First-principles data

crystal, case, method, remark, "P_⊥ (E = 0, mid-film structure, vs. cubic fluorite) [μC cm⁻²]", electric flux density D at mid-thickness of the film [μC cm⁻²], relative change in out-of-plane lattice spacing from bulk to film center at the same in-plane lattice [%], mean bulk cation–anion polar displacement along the out-of-plane direction [angstrom]
orthorhombic (Pca2_1) Hf₀.₅Zr₀.₅O₂(001) ferroelectric capacitor with B-terminated TiB₂(0001) electrodes at zero bias, "8 cation planes thick, ordered alloy, AlB2-type TiB2 strained to fit the film, abrupt single-domain model, polarization counted from cubic fluorite", r2SCAN+rVV10, not checked against measurements, 65.8, 67.4, -0.8, 0.29